{"formula": "amorphous Si3N4 surface with 4.3 NH2 nm⁻² and 4.3 NH nm⁻²", "case": "reaction Mo(CO)6 → Mo(CO)5* + CO, slab cell with a surface area of 1.16 nm²", "xc": "optB88-vdW//r2SCAN+rVV10", "remark": "not checked against measurements; its edge-sharing tetrahedra may be unusually reactive; one patch of a glass that a learned potential made; the slab has a lower form", "reaction energy (from the separated reactants to the adsorbed products) [eV]": -0.52, "reaction energy (from the separated reactants to the separated products) [eV]": -0.15, "desorption energy of the gaseous product [eV]": 0.37}
{"formula": "the reaction IrH(CO)* → Ir(CO)* + H* on Ir(111)", "xc": "RPBE//rev-vdW-DF2", "remark": "this method puts whole depositions too far uphill", "reaction energy (each species adsorbed separately) [eV]": 0.13}
{"formula": "elementary step *Al(CH3)2 + *MoO2Cl2 → *Al(CH3)2Cl + *MoO2Cl on the Mo(111) surface", "xc": "RPBE//rev-vdW-DF2", "remark": "this method puts whole depositions too far uphill", "reaction energy (each species adsorbed separately) [eV]": -0.70}
{"formula": "splitting of chemisorbed CH3CHC into adsorbed CH2CHC and a hydrogen adatom on Al-terminated Al3Ta(110)", "xc": "r2SCAN+rVV10//rev-vdW-DF2", "remark": "not checked against measurements", "reaction energy (each species adsorbed separately) [eV]": 0.70}